With transition-state theory on r²SCAN+rVV10, we obtain for H2 adsorbed on Si(100)-(2×1), with one H on each dimer atom, carrying the product of Si-H* + MoCl5 → Si-MoCl4* + HCl (10 Pa gas pressure, 1.18 nm² cell) (remark: not checked against measurements) a log10 θ_mol,eq (fractional, non-reactive) at 250 °C of -7.1.
With r²SCAN, we obtain for wurtzite-type AlN with beryllium substituted on 16.7% and tin on 16.7% of the cation sites (fully relaxed Al₃₂Be₈Sn₈N₄₈ supercell, one special quasi-random structure) (remark: the same calculation in r2SCAN+rVV10 missed its lab check) an ε_∞,⊥ of 4.77 and a high-frequency dielectric constant parallel to the c axis of 4.99.
With ωB97M-V//r²SCAN+rVV10, we obtain for OH adsorbed on α-cristobalite SiO2(101) with 2.4 OSiMe3 and 2.4 OH per nm² (coverage 0.61 per nm², intact) (remark: not checked against measurements; one of several forms of this termination; at best metastable, as a reacted form is lower in r2SCAN+rVV10) an adsorption energy (negative if bound) of -0.60 eV.
Calculations on an O atom (bonded to 2 In and 2 Zn at 2.00 to 2.44 Å) in a-In–Ga–Zn–O with cation ratio In:Ga:Zn = 2:1:1 (defect-free quenched configuration #6) with r²SCAN (remark: such values missed their lab check; a learned potential made the glass) yield a ¹⁷O C_Q of 3.34 MHz and a quadrupolar asymmetry of 0.77.
Calculations on the Σ19 (331)[1-10] symmetric tilt grain boundary in rock-salt ZrN with r²SCAN (remark: not checked against measurements) yield a GBE of 2.195 J/m^2 and an excess volume divided by interface area, δV of 0.62 Å.
With r²SCAN+rVV10, we obtain for the reaction [C4H11O3P]* + Mo(CO)6 → [C4H11O3P]Mo(CO)5* + CO at a full inhibitor layer of butylphosphonic acid (bound by BuPO3H2 → PC4H10O3* + ½ H2; 5.4 per nm²) on bare W(110) (1.48 nm² cell) (remark: not checked against measurements; from a constrained structure, not a true saddle) a transition-state level, with the zero of energy at the separated reactants of 4.93 eV and a ΔE‡ (from the adsorbed state) of 5.48 eV.
With HSE06, we obtain for a substitutional B impurity at the O site in monoclinic hafnium oxide (Wyckoff position 4e, coordinated by 3 Hf and 1 O at an average distance of 2.19 Å) (remark: a further charge may be stable) a highest stable charge q of 5 e and a lowest stable charge state of -3 e.
With r²SCAN + harmonic transition-state theory, we obtain for an N vacancy near the interface of Al2O3 on Al0.25Ga0.75N(0001) (6.1 Å into the Al0.25Ga0.75N from interface 2, the N face, (000-1), of Al0.25Ga0.75N against Al2O3, total charge +2, reaction: H in the N vacancy → the vacancy + H on a nearby anion) (remark: one path at one site in one model; only H's modes are counted; no tunnelling; not checked against measurements) a ratio of forward rate constants for H and D, k_f(H)/k_f(D), at 125 °C of 1.1 and a ratio of forward rate constants for H and D, k_f(H)/k_f(D), at 400 °C of 1.3.
With r²SCAN-D4/SMD//B3LYP-D4 with no outer waters, we obtain for the aqueous conversion of [Au(C2H5NO2)(OH)(H2O)2]²⁺ (square planar, singlet, ligand bound by 1 amine N, protonated at carboxyl O) to [Au(C2H5NO2)(OH)(H2O)]²⁺ (square planar, singlet, ligand bound by 1 amine N and 1 carboxyl O, protonated at carboxyl O) (balanced by liquid water; ligand, in any protonation state: glycinate) (remark: not checked against measurements) a ΔG° at 25 °C of 1.4 kJ mol⁻¹.
With rev-vdW-DF2, we obtain for *SiCl₂I → *SiClI + *Cl on t-WSi₂(112) (tetragonal phase, Si-terminated) (remark: the saddle has no imaginary mode on a rigid slab) a Cl-Si separation at the saddle point for the dissociating bond of 2.49 Å, a q_Bader(ads) at the TS of -0.60 e and a ZPVE correction to the forward barrier height of -0.02 eV.
Calculations on (3-aminopropyl)triethoxysilane adsorbed on hydroxylated anatase TiO2(001), with 4.7 terminal OH per nm² (non-dissociative adsorption, θ = 0.78 nm⁻²) with r²SCAN+rVV10 (remark: the real surface's reconstruction is left out) yield a surface deformation energy of 0.58 eV, an E(adsorbate in adsorbed geometry) − E(relaxed free adsorbate) of 0.15 eV, an interaction energy between the distorted adsorbate and distorted surface of -2.59 eV and a nonlocal vdW term of the adsorption energy of -0.67 eV.
With rev-vdW-DF2, we obtain for *BHF₂ → *BHF + *F over Ir(111) (remark: this method missed its lab check; the path may rise further; only an estimate, as no saddle converged; a reactant or product has no intact minimum; further bonds break past the saddle) an E_a,app (from the gas-phase reactant) of -0.18 eV.